Relaxed structures from a DFT study of a free-standing (-111) film of 6 cation layers cut from monoclinic (P21/c) Hf0.5Zr0.5O2; Hf and Zr in alternate planes, with 2 H2O taken up on each face, doped with 1 Sr for Hf and 1 O vacancy per 44 Å² cell

They can include metastable forms, forms that only their symmetry keeps from distorting, and reference structures, such as a clean host or a free molecule. Many lattices were held, and may come from another functional. Learned potentials proposed many of the starting structures, and made any amorphous part.

A film (8 H, 11 Hf, 51 O, 1 Sr and 12 Zr atoms), relaxed in r2SCAN+rVV10:
83
Lattice="6.7262 0 0 3.2387 6.5365 0 0 0 35.6" pbc="T T F"
H 1.612 0.73 7.01
H 5.085 0.166 7.22
H 3.861 1.146 7.242
O 4.87 1.106 7.301
O 2.268 1.165 7.56
H 8.427 3.443 7.805
O 8.49 4.296 8.263
O 5.589 3.576 8.825
O 0.184 0.045 8.982
Zr 3.664 4.465 9.357
Hf 5.417 1.544 9.467
O 3.463 2.422 9.483
Zr 2.102 0.866 9.632
O 7.3 6.461 9.633
Hf 7.079 4.472 9.948
O 7.369 2.296 10.236
O 5.173 5.408 10.526
O 2.332 4.572 10.844
O 5.201 1.817 11.491
O 2.393 1.123 11.895
O 6.889 4.239 12.074
Zr 7.144 2.018 12.393
O 3.468 6.519 12.572
Hf 5.401 5.655 12.683
O 4.117 4.059 12.925
Zr 8.876 4.97 12.854
Hf 3.903 2.041 13.08
O 7.365 6.386 13.418
O 1.928 2.965 13.626
O 5.837 2.148 13.978
O 5.187 6.034 14.679
O 9.135 5.248 15.055
O 3.66 1.829 15.232
Zr 7.148 6.161 15.569
O 6.956 4.118 15.667
Hf 2.169 3.234 15.818
Zr 5.647 2.568 15.981
O 0.881 1.665 16.115
Hf 3.896 6.178 16.263
O 4.136 3.985 16.563
O 5.419 0.56 16.787
O 5.842 6.258 17.152
O 1.948 3.652 17.804
O 5.897 2.85 18.206
O 3.659 5.971 18.404
Zr 3.913 3.766 18.714
O 3.724 1.718 18.831
Hf 5.653 0.846 18.992
Zr 2.419 0.162 19.14
O 7.614 5.807 19.27
Hf 7.388 3.789 19.399
O 0.904 1.596 19.698
O 5.426 4.7 19.938
O 2.6 3.848 20.276
O 5.458 1.212 21.006
O 2.675 0.464 21.36
O 7.148 3.57 21.555
Zr 0.715 1.355 21.802
O 3.721 5.868 21.939
Hf 5.643 4.985 22.162
Zr 2.401 4.32 22.276
O 4.374 3.394 22.408
Hf 4.157 1.381 22.629
O 7.597 5.735 22.87
O 2.182 2.277 23.081
O 6.189 1.53 23.503
H 6.451 2.353 23.98
O 5.37 5.37 24.162
O 2.655 4.625 24.34
O 3.872 1.111 24.714
Zr 7.445 5.473 25.028
Zr 2.341 2.465 25.242
O 7.216 3.447 25.181
Hf 3.997 5.422 25.717
O 1.308 0.947 26.072
Sr 5.735 1.959 26.446
O 3.715 3.472 26.398
O 8.869 6.077 26.361
O 5.962 5.367 26.783
H 5.925 6.249 27.179
H 6.504 4.225 27.891
O 6.712 3.376 28.364
H 7.644 3.432 28.59

A film (8 H, 11 Hf, 51 O, 1 Sr and 12 Zr atoms), relaxed in r2SCAN+rVV10:
83
Lattice="6.7262 0 0 3.2387 6.5365 0 0 0 35" pbc="T T F"
H 1.544 0.826 7.004
H 5.014 0.246 7.208
H 3.795 1.232 7.238
O 4.804 1.187 7.297
O 2.2 1.261 7.556
H 8.371 3.502 7.804
O 8.431 4.359 8.258
O 5.527 3.644 8.82
O 0.123 0.116 8.975
Zr 3.602 4.535 9.351
Hf 5.356 1.613 9.463
O 3.403 2.493 9.488
Zr 2.042 0.936 9.627
O 7.235 6.53 9.618
Hf 7.018 4.541 9.942
O 7.308 2.366 10.234
O 5.111 5.478 10.519
O 8.994 4.65 10.836
O 5.142 1.874 11.487
O 2.332 1.187 11.89
O 6.828 4.308 12.067
Zr 7.084 2.086 12.388
O 0.169 0.052 12.581
Hf 5.34 5.721 12.678
O 4.053 4.124 12.905
Zr 8.816 5.035 12.85
Hf 3.842 2.108 13.075
O 7.305 6.451 13.418
O 1.866 3.031 13.621
O 5.773 2.231 13.971
O 5.128 6.073 14.677
O 9.075 5.301 15.054
O 3.6 1.893 15.225
Zr 7.086 6.22 15.564
O 6.899 4.181 15.699
Hf 2.109 3.291 15.819
Zr 5.586 2.623 15.979
O 7.539 1.72 16.082
Hf 3.833 6.238 16.261
O 4.08 4.042 16.574
O 5.355 0.619 16.782
O 5.774 6.356 17.139
O 1.899 3.65 17.814
O 5.844 2.882 18.214
O 3.602 6.024 18.399
Zr 3.856 3.809 18.721
O 3.673 1.773 18.906
Hf 5.595 0.888 19.004
Zr 2.368 0.194 19.135
O 7.544 5.844 19.198
Hf 7.334 3.838 19.402
O 0.863 1.634 19.721
O 5.368 4.742 19.933
O 2.535 3.99 20.274
O 5.422 1.143 21.029
O 2.63 0.44 21.371
O 7.104 3.595 21.545
Zr 7.399 1.372 21.796
Hf 5.606 4.975 22.189
O 3.696 5.91 22.157
O 4.297 3.378 22.288
Zr 2.359 4.307 22.303
Hf 4.074 1.379 22.653
O 7.586 5.738 22.948
O 2.126 2.278 23.073
O 6.086 1.733 23.473
H 6.237 2.586 23.928
O 5.426 5.036 24.196
O 2.637 4.461 24.409
H 7.09 0.975 24.454
O 3.828 1.095 24.744
Zr 7.418 5.454 25.128
O 0.985 0.785 25.197
Zr 2.356 2.481 25.383
O 7.237 3.462 25.445
Hf 4.025 5.254 25.72
O 8.934 6.009 26.409
O 3.89 3.386 26.471
Sr 5.856 1.895 26.633
O 5.869 5.677 26.734
H 2.546 0.021 27.155
O 1.809 1.783 27.346
H 2.258 2.331 27.996

A film (8 H, 11 Hf, 51 O, 1 Sr and 12 Zr atoms), relaxed in r2SCAN+rVV10:
83
Lattice="6.7262 0 0 3.2387 6.5365 0 0 0 34.7" pbc="T T F"
H 1.602 0.772 6.991
H 5.073 0.209 7.205
H 3.847 1.189 7.226
O 4.857 1.15 7.285
O 2.257 1.208 7.543
H 8.412 3.491 7.784
O 8.477 4.343 8.245
O 5.576 3.622 8.805
O 0.171 0.09 8.965
Zr 3.65 4.51 9.339
Hf 5.404 1.589 9.449
O 3.449 2.467 9.465
Zr 2.09 0.91 9.616
O 7.286 6.505 9.615
Hf 7.066 4.516 9.93
O 7.356 2.341 10.218
O 5.16 5.452 10.508
O 2.318 4.617 10.826
O 5.187 1.86 11.472
O 2.378 1.165 11.876
O 6.875 4.282 12.055
Zr 7.13 2.061 12.374
O 0.215 0.025 12.556
Hf 5.387 5.696 12.664
Zr 8.86 5.012 12.84
O 4.102 4.101 12.908
Hf 3.887 2.082 13.062
O 7.348 6.428 13.402
O 1.912 3.006 13.609
O 5.822 2.19 13.958
O 5.172 6.072 14.661
O 9.118 5.287 15.039
O 3.644 1.87 15.213
Zr 7.126 6.202 15.555
O 6.94 4.158 15.65
Hf 2.152 3.274 15.805
Zr 5.63 2.61 15.96
O 0.862 1.704 16.095
Hf 3.884 6.216 16.243
O 4.118 4.023 16.547
O 5.402 0.599 16.766
O 5.824 6.301 17.139
O 1.929 3.686 17.794
O 5.881 2.885 18.181
O 3.641 6.005 18.382
Zr 3.896 3.797 18.697
O 3.701 1.755 18.816
Hf 5.642 0.877 18.944
Zr 2.388 0.199 19.142
O 7.595 5.845 19.265
Hf 7.365 3.818 19.392
O 0.876 1.626 19.707
O 5.402 4.727 19.918
O 2.585 3.899 20.272
O 5.435 1.28 20.948
O 2.628 0.485 21.349
O 7.123 3.607 21.539
Zr 7.35 1.403 21.865
O 3.721 5.9 22.007
Hf 5.65 5.013 22.175
Zr 2.393 4.365 22.256
O 4.341 3.436 22.432
Hf 4.141 1.4 22.505
O 7.65 5.788 22.791
O 2.141 2.322 23.048
O 6.082 1.54 23.511
O 5.57 5.309 24.17
O 2.521 4.578 24.447
O 3.779 1.127 24.58
Zr 7.452 5.502 24.985
Hf 2.399 2.621 25.099
O 7.209 3.349 25.327
Zr 5.586 2.011 25.517
Sr 4.159 5.517 26.078
O 5.566 0.15 26.173
O 4.038 3.13 26.157
O 1.689 1.374 26.623
O 6.475 5.494 26.949
H 2.427 0.876 27.011
H 7.121 5.908 27.53
H 7.201 2.186 27.613
H 6.41 3.524 27.617
O 6.293 2.558 27.709

A film (8 H, 11 Hf, 51 O, 1 Sr and 12 Zr atoms), relaxed in r2SCAN+rVV10:
83
Lattice="6.7262 0 0 3.2387 6.5365 0 0 0 35.3" pbc="T T F"
H 1.622 0.789 7.017
H 5.096 0.222 7.228
H 3.872 1.204 7.252
O 4.881 1.163 7.313
O 2.278 1.224 7.569
H 8.441 3.493 7.816
O 8.503 4.347 8.273
O 5.602 3.628 8.836
O 0.197 0.098 8.991
Zr 3.676 4.518 9.368
Hf 5.43 1.597 9.478
O 3.475 2.474 9.494
Zr 2.116 0.918 9.641
O 7.312 6.512 9.64
Hf 7.092 4.523 9.958
O 7.382 2.348 10.247
O 5.185 5.461 10.536
O 2.344 4.625 10.855
O 5.213 1.869 11.501
O 2.405 1.174 11.904
O 6.901 4.291 12.084
Zr 7.157 2.07 12.403
O 0.242 0.034 12.583
Hf 5.414 5.706 12.691
O 4.13 4.111 12.936
Zr 8.889 5.022 12.868
Hf 3.914 2.092 13.091
O 7.376 6.438 13.429
O 1.94 3.016 13.638
O 5.849 2.198 13.987
O 5.199 6.084 14.688
O 9.145 5.299 15.067
O 3.67 1.881 15.242
Zr 7.154 6.212 15.582
O 6.966 4.168 15.674
Hf 2.178 3.285 15.834
Zr 5.655 2.622 15.988
O 0.89 1.716 16.126
Hf 3.911 6.228 16.269
O 4.145 4.036 16.574
O 5.429 0.612 16.793
O 5.852 6.309 17.165
O 1.955 3.707 17.822
O 5.91 2.902 18.207
O 3.669 6.02 18.408
Zr 3.925 3.814 18.725
O 3.729 1.769 18.832
Hf 5.671 0.894 18.969
Zr 2.417 0.217 19.164
O 7.626 5.863 19.299
Hf 7.393 3.835 19.42
O 0.905 1.644 19.728
O 5.431 4.746 19.942
O 2.616 3.904 20.304
O 5.463 1.318 20.971
O 2.657 0.512 21.37
O 7.151 3.629 21.568
Zr 7.382 1.424 21.885
O 3.746 5.921 22.008
Hf 5.68 5.04 22.199
Zr 2.42 4.391 22.286
Hf 4.165 1.426 22.526
O 4.374 3.464 22.482
O 7.683 5.816 22.812
O 2.166 2.346 23.075
O 6.114 1.545 23.536
O 5.59 5.399 24.178
O 2.545 4.605 24.479
O 3.816 1.17 24.598
Zr 7.478 5.545 25.018
Hf 2.414 2.64 25.127
O 7.208 3.429 25.301
Zr 5.636 2.043 25.516
Sr 4.178 5.554 26.077
O 5.557 0.202 26.236
O 4.057 3.138 26.206
O 1.572 1.36 26.511
O 6.509 5.349 26.985
H 1.082 1.788 27.228
H 6.453 3.825 27.53
H 6.852 6.057 27.539
O 6.321 2.839 27.743
H 5.526 2.786 28.283

A film (8 H, 11 Hf, 51 O, 1 Sr and 12 Zr atoms), relaxed in r2SCAN+rVV10:
83
Lattice="6.7262 0 0 3.2387 6.5365 0 0 0 35.7" pbc="T T F"
H 1.59 0.73 7.005
H 5.064 0.17 7.215
H 3.838 1.149 7.236
O 4.848 1.111 7.295
O 2.247 1.166 7.554
H 8.405 3.452 7.8
O 8.469 4.304 8.259
O 5.568 3.583 8.82
O 0.163 0.051 8.977
Zr 3.642 4.472 9.354
Hf 5.396 1.55 9.459
O 3.441 2.428 9.476
Zr 2.082 0.871 9.626
O 7.278 6.467 9.626
Hf 7.058 4.479 9.944
O 7.349 2.303 10.229
O 5.151 5.414 10.523
O 2.31 4.579 10.841
O 5.18 1.821 11.483
O 2.372 1.127 11.889
O 6.867 4.245 12.069
Zr 7.125 2.024 12.383
O 3.448 6.525 12.571
Hf 5.38 5.659 12.681
O 4.096 4.064 12.922
Zr 8.854 4.977 12.854
Hf 3.883 2.043 13.073
O 7.342 6.39 13.418
O 1.907 2.969 13.619
O 5.817 2.155 13.968
O 5.166 6.032 14.679
O 9.112 5.25 15.053
O 3.64 1.829 15.225
Zr 7.118 6.161 15.576
O 6.934 4.118 15.667
Hf 2.148 3.234 15.806
Zr 5.626 2.565 15.97
O 0.857 1.665 16.101
Hf 3.877 6.179 16.263
O 4.116 3.984 16.551
O 5.398 0.559 16.784
O 5.817 6.267 17.163
O 1.932 3.641 17.794
O 5.874 2.846 18.193
O 3.637 5.959 18.401
Zr 3.898 3.758 18.692
O 3.7 1.715 18.824
Hf 5.637 0.833 18.981
Zr 2.385 0.182 19.17
O 7.588 5.799 19.287
Hf 7.373 3.765 19.384
O 0.865 1.586 19.712
O 5.405 4.687 19.937
O 2.586 3.853 20.26
O 5.411 1.217 20.981
O 2.638 0.465 21.404
O 7.135 3.554 21.531
Zr 7.336 1.363 21.917
O 3.715 5.84 21.944
Hf 5.634 4.963 22.084
Zr 2.397 4.308 22.238
O 4.333 3.392 22.391
Hf 4.208 1.373 22.63
O 7.543 5.682 22.854
O 2.161 2.325 23.15
O 6.096 1.442 23.477
O 5.436 5.148 24.192
O 2.628 4.761 24.353
O 3.826 1.019 24.77
Zr 7.393 5.462 24.964
Zr 2.323 2.483 25.228
O 7.405 3.571 25.615
Hf 4.083 5.393 25.658
O 1.239 0.885 25.926
Sr 5.732 1.985 26.05
O 3.751 3.481 26.34
O 8.858 6.039 26.589
O 5.963 5.437 26.825
H 5.866 6.338 27.163
H 8.583 5.541 27.364
H 6.119 4.072 27.926
O 6.164 3.192 28.372
H 7.066 3.124 28.695

A film (8 H, 11 Hf, 51 O, 1 Sr and 12 Zr atoms), relaxed in r2SCAN+rVV10:
83
Lattice="6.7262 0 0 3.2387 6.5365 0 0 0 34.8" pbc="T T F"
H 1.643 0.68 6.978
H 5.116 0.132 7.195
H 3.885 1.106 7.213
O 4.896 1.072 7.273
O 2.298 1.118 7.529
H 1.72 3.427 7.769
O 8.514 4.277 8.232
O 5.614 3.554 8.792
O 0.208 0.019 8.953
Zr 3.689 4.441 9.325
Hf 5.441 1.52 9.434
O 3.486 2.396 9.442
Zr 2.128 0.839 9.603
O 7.327 6.436 9.612
Hf 7.104 4.446 9.919
O 7.393 2.271 10.202
O 5.198 5.381 10.497
O 2.359 4.537 10.815
O 5.225 1.804 11.457
O 2.416 1.102 11.862
O 6.913 4.214 12.044
Zr 7.169 1.995 12.359
O 3.491 6.494 12.526
Hf 5.425 5.631 12.652
Zr 8.898 4.951 12.825
O 4.145 4.038 12.912
Hf 3.926 2.016 13.047
O 7.384 6.364 13.383
O 1.953 2.943 13.596
O 5.864 2.107 13.946
O 5.207 6.038 14.645
O 9.151 5.24 15.019
O 3.681 1.806 15.197
Zr 7.164 6.145 15.542
O 6.977 4.095 15.6
Hf 2.191 3.217 15.779
Zr 5.663 2.558 15.94
O 0.91 1.655 16.114
Hf 3.915 6.159 16.227
O 4.148 3.971 16.504
O 5.445 0.55 16.755
O 5.862 6.192 17.129
O 1.969 3.707 17.765
O 5.897 2.882 18.146
O 3.666 5.943 18.366
O 3.717 1.705 18.665
Zr 3.938 3.76 18.671
Hf 5.672 0.852 18.932
Zr 2.396 0.205 19.097
Hf 7.413 3.747 19.335
O 7.664 5.81 19.327
O 0.889 1.604 19.585
O 5.425 4.692 19.91
O 2.679 3.744 20.304
O 5.291 1.456 20.897
O 2.742 0.426 21.293
O 7.187 3.781 21.477
Hf 5.788 5.126 22.024
O 3.838 5.574 21.982
Sr 7.395 1.442 22.121
Zr 2.293 4.448 22.195
Zr 4.171 1.401 22.499
O 7.693 5.919 22.93
O 2.615 2.63 23.033
O 5.61 2.519 23.446
O 5.51 5.39 24.058
O 2.573 4.704 24.426
O 3.863 1.191 24.806
O 0.968 1.167 24.897
Zr 7.43 5.64 25.108
Hf 2.44 2.702 25.229
Zr 5.769 2.114 25.448
O 7.279 3.647 25.531
Hf 4.105 5.668 25.469
O 4.252 3.565 25.983
O 5.769 0.04 26.135
O 5.839 5.902 26.664
H 2.598 0.282 27.037
O 2.236 2.026 27.218
H 7.346 2.246 27.688
O 6.353 2.388 27.699
H 2.894 2.387 27.819
H 6.248 3.342 27.822

A film (8 H, 11 Hf, 51 O, 1 Sr and 12 Zr atoms), relaxed in r2SCAN+rVV10:
83
Lattice="6.7262 0 0 3.2387 6.5365 0 0 0 34.9" pbc="T T F"
H 1.66 0.665 7.019
H 5.133 0.129 7.246
H 3.898 1.098 7.256
O 4.909 1.068 7.318
O 2.314 1.104 7.569
H 1.723 3.442 7.808
O 8.521 4.288 8.277
O 5.623 3.559 8.837
O 0.217 0.024 8.999
Zr 3.697 4.445 9.371
Hf 5.451 1.525 9.477
O 3.495 2.4 9.48
Zr 2.138 0.843 9.644
O 7.337 6.442 9.662
Hf 7.113 4.452 9.965
O 7.404 2.276 10.244
O 5.207 5.387 10.541
O 2.368 4.54 10.861
O 5.234 1.81 11.499
O 2.425 1.109 11.907
O 6.923 4.22 12.09
Zr 7.18 2.002 12.402
O 3.5 6.5 12.572
Hf 5.434 5.637 12.696
Zr 8.909 4.958 12.872
O 4.153 4.043 12.953
Hf 3.937 2.021 13.09
O 7.394 6.37 13.427
O 1.962 2.949 13.645
O 5.875 2.114 13.987
O 5.216 6.032 14.691
O 9.163 5.241 15.069
O 3.692 1.814 15.241
Zr 7.166 6.148 15.59
O 6.988 4.099 15.667
Hf 2.202 3.223 15.822
Zr 5.674 2.553 15.984
O 0.918 1.657 16.144
Hf 3.933 6.166 16.281
O 4.161 3.974 16.556
O 5.442 0.541 16.807
O 5.879 6.226 17.176
O 1.982 3.684 17.834
O 5.933 2.815 18.171
O 3.671 5.982 18.413
Zr 3.951 3.742 18.713
O 3.715 1.696 18.759
Hf 5.654 0.839 18.983
Zr 2.404 0.17 19.191
Hf 7.395 3.778 19.364
O 7.681 5.817 19.443
O 5.499 4.683 19.735
O 0.837 1.584 19.753
O 2.871 3.881 20.452
O 5.311 1.499 20.988
O 2.508 0.511 21.351
O 7.278 3.547 21.433
Zr 7.34 1.454 21.895
Sr 5.355 4.62 22.149
O 3.361 6.071 22.142
Zr 8.889 4.468 22.309
Hf 4.029 1.176 22.56
O 2.411 2.469 23.03
O 7.484 5.771 23.003
O 5.795 2.114 23.383
O 5.388 5.335 24.34
O 2.541 4.589 24.467
O 3.823 1.146 24.746
O 0.942 1.052 25.18
Zr 7.277 5.526 25.177
Hf 2.378 2.59 25.304
Zr 5.746 1.95 25.495
O 7.206 3.534 25.527
Hf 4.023 5.548 25.678
O 4.205 3.416 26.06
O 8.855 6.475 26.205
O 5.796 5.799 26.857
H 2.58 0.165 27.246
O 2.215 2.015 27.319
H 7.332 2.183 27.736
O 6.331 2.279 27.728
H 2.885 2.416 27.881
H 6.174 3.225 27.855

A film (8 H, 11 Hf, 51 O, 1 Sr and 12 Zr atoms), relaxed in r2SCAN+rVV10:
83
Lattice="6.7262 0 0 3.2387 6.5365 0 0 0 34.9" pbc="T T F"
H 1.653 0.736 7.02
H 5.125 0.181 7.238
O 4.907 1.122 7.316
H 3.897 1.158 7.255
O 2.309 1.173 7.571
H 1.731 3.476 7.813
O 8.525 4.326 8.277
O 5.626 3.602 8.836
O 0.22 0.068 8.996
Zr 3.7 4.489 9.37
Hf 5.454 1.568 9.477
O 3.498 2.445 9.488
Zr 2.14 0.889 9.645
O 7.337 6.485 9.653
Hf 7.116 4.495 9.963
O 7.405 2.32 10.245
O 5.209 5.431 10.54
O 2.369 4.589 10.86
O 5.237 1.847 11.5
O 2.427 1.15 11.906
O 6.924 4.261 12.088
Zr 7.181 2.044 12.402
O 0.264 0.006 12.576
Hf 5.436 5.679 12.696
O 4.154 4.083 12.948
Zr 8.911 4.998 12.872
Hf 3.939 2.062 13.09
O 7.395 6.409 13.427
O 1.963 2.989 13.646
O 5.875 2.158 13.986
O 5.217 6.067 14.691
O 9.163 5.278 15.069
O 3.692 1.851 15.24
Zr 7.166 6.185 15.59
O 6.988 4.136 15.67
Hf 2.201 3.26 15.822
Zr 5.674 2.589 15.985
O 0.918 1.693 16.142
Hf 3.933 6.202 16.281
O 4.16 4.01 16.557
O 5.442 0.578 16.807
O 5.878 6.262 17.175
O 1.98 3.719 17.835
O 5.932 2.851 18.171
O 3.67 6.017 18.413
Zr 3.949 3.778 18.714
O 3.713 1.731 18.76
Hf 5.652 0.874 18.982
Zr 2.403 0.205 19.191
Hf 7.393 3.813 19.363
O 7.679 5.852 19.442
O 5.497 4.718 19.734
O 0.834 1.619 19.752
O 2.868 3.916 20.453
O 5.307 1.533 20.987
O 2.502 0.545 21.35
O 7.273 3.582 21.431
Zr 7.334 1.489 21.894
Sr 5.348 4.654 22.148
O 3.355 6.106 22.144
Zr 8.882 4.503 22.309
Hf 4.022 1.211 22.559
O 2.403 2.503 23.029
O 7.477 5.806 23.002
O 5.786 2.151 23.382
O 5.378 5.371 24.338
O 2.531 4.624 24.466
O 3.814 1.181 24.744
O 0.932 1.088 25.179
Zr 7.266 5.561 25.176
Hf 2.369 2.625 25.303
Zr 5.735 1.987 25.493
O 7.196 3.57 25.528
Hf 4.013 5.585 25.675
O 4.196 3.451 26.059
O 8.845 6.511 26.203
O 5.785 5.834 26.855
H 2.569 0.2 27.244
O 2.206 2.047 27.318
H 7.322 2.216 27.734
O 6.321 2.314 27.727
H 2.876 2.448 27.88
H 6.166 3.26 27.854

A film (8 H, 11 Hf, 51 O, 1 Sr and 12 Zr atoms), relaxed in r2SCAN+rVV10:
83
Lattice="6.7262 0 0 3.2387 6.5365 0 0 0 34.9" pbc="T T F"
H 1.515 0.879 6.987
H 4.971 0.243 7.162
H 3.771 1.25 7.215
O 4.779 1.186 7.265
O 2.171 1.307 7.544
H 8.378 3.429 7.799
O 8.424 4.297 8.237
O 5.512 3.6 8.8
O 0.116 0.084 8.941
Zr 3.588 4.498 9.33
Hf 5.345 1.572 9.439
O 3.394 2.461 9.513
O 7.21 6.489 9.547
Zr 2.03 0.901 9.608
Hf 7.004 4.506 9.913
O 7.295 2.327 10.222
O 5.098 5.444 10.495
O 8.97 4.66 10.804
O 5.138 1.768 11.468
O 2.32 1.124 11.874
O 6.816 4.261 12.038
Zr 7.068 2.033 12.368
O 0.168 0.008 12.634
Hf 5.33 5.661 12.664
O 4.026 4.063 12.815
Zr 8.805 4.981 12.828
Hf 3.835 2.054 13.049
O 7.294 6.389 13.422
O 1.854 2.98 13.596
O 5.751 2.26 13.933
O 5.14 5.891 14.683
O 9.063 5.203 15.041
O 3.599 1.812 15.189
Zr 7.073 6.134 15.567
Hf 2.11 3.196 15.789
O 7.505 1.621 15.938
O 6.909 4.115 15.85
Zr 5.579 2.525 15.97
Hf 3.832 6.149 16.248
O 4.074 3.944 16.58
O 5.356 0.52 16.777
O 5.747 6.468 17.124
O 1.957 3.346 17.812
O 5.768 2.701 18.191
O 3.612 5.861 18.364
Zr 3.842 3.651 18.748
Hf 5.641 0.681 19.041
O 7.488 5.698 19.03
Zr 2.325 0.096 19.155
Hf 7.313 3.684 19.306
O 3.776 1.642 19.42
O 0.831 1.583 19.654
O 5.374 4.619 19.872
O 2.464 3.93 20.259
O 5.865 0.24 21.037
O 2.143 0.164 21.374
O 7.004 3.432 21.441
Zr 7.314 1.417 21.933
Hf 5.696 4.891 22.15
O 4.157 3.758 22.322
Zr 2.218 4.249 22.303
Sr 4.068 1.36 22.35
O 7.495 5.539 22.935
O 2.013 2.405 23.109
O 6.155 1.471 23.518
O 5.268 5.591 24.019
O 2.582 4.644 24.415
O 3.836 1.166 24.899
Zr 7.381 5.565 25.072
O 7.124 3.552 25.198
Hf 2.411 2.628 25.337
Zr 5.802 1.932 25.542
Hf 4.06 5.566 25.595
O 1.078 1.086 25.673
O 4.315 3.486 25.922
O 8.909 6.385 26.2
O 5.906 5.6 26.736
H 5.991 6.437 27.213
O 2.127 2.818 27.37
O 6.304 2.581 27.671
H 7.315 2.648 27.722
H 6.005 3.504 27.665
H 2.807 3.219 27.913

A film (8 H, 11 Hf, 51 O, 1 Sr and 12 Zr atoms), relaxed in r2SCAN+rVV10:
83
Lattice="6.7262 0 0 3.2387 6.5365 0 0 0 34.9" pbc="T T F"
H 1.559 0.688 7.001
H 5.023 0.096 7.196
H 3.808 1.087 7.235
O 4.817 1.037 7.291
O 2.215 1.12 7.555
H 1.666 3.338 7.806
O 8.449 4.197 8.256
O 5.545 3.485 8.815
O 3.381 6.495 8.968
Zr 3.62 4.377 9.347
Hf 5.374 1.455 9.457
O 3.422 2.335 9.491
Zr 2.06 0.777 9.625
O 7.253 6.371 9.608
Hf 7.035 4.383 9.938
O 7.325 2.207 10.231
O 5.129 5.32 10.517
O 2.285 4.497 10.831
O 5.161 1.711 11.483
O 2.35 1.027 11.886
O 6.845 4.147 12.063
Zr 7.1 1.926 12.383
O 3.428 6.429 12.576
Hf 5.359 5.56 12.68
Zr 8.833 4.882 12.844
O 4.071 3.964 12.908
Hf 3.864 1.944 13.07
O 7.32 6.29 13.416
O 1.885 2.873 13.609
O 5.792 2.066 13.971
O 5.145 5.924 14.679
O 9.087 5.152 15.048
O 3.619 1.722 15.22
Zr 7.097 6.058 15.577
O 6.909 4.017 15.681
Hf 2.129 3.13 15.78
Zr 5.606 2.454 15.985
O 0.83 1.558 16.077
Hf 3.848 6.078 16.261
O 4.098 3.881 16.542
O 5.369 0.452 16.81
O 5.791 6.192 17.162
O 1.91 3.487 17.763
O 5.858 2.728 18.24
O 3.606 5.872 18.399
Zr 3.866 3.656 18.699
O 3.729 1.592 18.928
Hf 5.62 0.709 19.057
Zr 2.351 0.098 19.161
O 7.542 5.671 19.306
Hf 7.408 3.639 19.381
O 0.806 1.471 19.793
O 5.317 4.656 19.989
O 2.573 3.681 20.166
O 5.521 0.719 21.185
O 2.546 0.396 21.349
O 7.092 3.426 21.539
Zr 0.727 1.422 22.045
Zr 5.693 4.847 22.065
Sr 2.407 4.674 22.24
O 4.476 3.324 22.409
Hf 4.082 1.357 22.667
O 2.202 2.24 23.203
O 7.176 5.78 23.215
O 4.384 5.948 23.349
O 6.006 1.423 23.576
O 2.426 4.664 24.609
O 3.849 1.225 24.906
O 7.039 3.627 25.173
Zr 7.456 5.634 25.245
Hf 2.392 2.718 25.304
Hf 3.982 5.717 25.352
O 1.075 1.187 25.646
Zr 5.793 2.069 25.559
O 4.338 3.618 25.766
O 8.975 6.504 26.268
O 5.781 5.728 26.597
H 2.497 0.077 26.991
O 2.108 2.951 27.354
O 6.291 2.677 27.712
H 7.306 2.767 27.734
H 5.962 3.587 27.747
H 2.734 3.432 27.899

A film (8 H, 11 Hf, 51 O, 1 Sr and 12 Zr atoms), relaxed in r2SCAN+rVV10:
83
Lattice="6.7262 0 0 3.2387 6.5365 0 0 0 35" pbc="T T F"
H 1.674 0.708 7.021
H 5.15 0.181 7.25
H 3.912 1.146 7.259
O 4.923 1.119 7.322
O 2.329 1.147 7.57
H 1.736 3.505 7.801
O 8.536 4.349 8.272
O 5.636 3.619 8.835
O 0.23 0.08 9.002
Zr 3.713 4.503 9.367
Hf 5.463 1.582 9.479
O 3.507 2.457 9.472
Zr 2.149 0.904 9.648
O 7.351 6.5 9.67
Hf 7.127 4.508 9.961
O 7.414 2.334 10.242
O 5.22 5.445 10.546
O 2.384 4.589 10.855
O 5.243 1.874 11.501
O 2.435 1.17 11.908
O 6.934 4.279 12.084
Zr 7.181 2.061 12.408
O 0.275 0.019 12.573
Hf 5.448 5.699 12.69
Zr 8.916 5.011 12.862
O 4.169 4.106 12.96
Hf 3.951 2.083 13.099
O 7.402 6.43 13.415
O 1.964 3.002 13.647
O 5.889 2.167 13.997
O 5.233 6.122 14.711
O 9.179 5.27 15.029
O 3.685 1.894 15.24
O 6.966 4.15 15.607
Zr 7.193 6.198 15.582
Hf 2.179 3.283 15.815
Zr 5.656 2.62 16.017
Hf 3.909 6.232 16.224
O 0.962 1.728 16.263
O 5.509 0.605 16.588
O 4.089 4.03 16.588
O 6.144 6.343 17.341
O 8.564 3.92 17.818
O 5.759 2.957 18.19
O 3.811 6 18.286
Zr 3.861 3.895 18.717
Sr 5.373 0.547 19.015
O 3.377 1.979 19.04
Zr 2.18 0.376 19.201
Hf 7.279 3.617 19.399
O 7.485 1.677 19.865
O 5.65 4.908 19.887
O 2.336 4.53 20.19
O 5.37 1.145 21.245
O 2.573 0.487 21.401
O 7.092 3.602 21.582
Zr 7.217 1.421 22.048
O 4.208 3.465 22.091
Hf 5.599 5.034 22.16
Zr 2.311 4.369 22.294
O 3.685 5.936 22.265
Hf 4.048 1.461 22.668
O 7.522 5.765 22.979
O 2.12 2.378 23.161
O 5.915 1.867 23.603
O 5.397 5.184 24.184
O 2.538 4.542 24.496
O 3.804 1.125 24.809
Zr 7.35 5.471 25.119
O 0.989 0.968 25.367
Hf 2.35 2.549 25.384
Zr 5.753 1.888 25.638
O 7.195 3.497 25.598
Hf 4.043 5.48 25.636
O 4.217 3.386 26.109
O 8.872 6.374 26.231
O 5.842 5.719 26.761
H 2.621 0.081 27.154
O 2.248 1.975 27.409
H 7.402 2.096 27.825
O 6.394 2.2 27.838
H 2.907 2.393 27.97
H 6.252 3.147 27.979
